Computed values

According to DD-RSH-CAM+SOC, Cs<sub>2</sub>WO<sub>2</sub>S<sub>2</sub> (space group #15) has a calculated smallest direct gap of 5.248 eV.